DFT results

compound  symmetry  functional  formation energy from the elements [eV per atom]
ZnCaAsI  R-3m, rhombohedral  r2SCAN+D3(BJ)  -1.27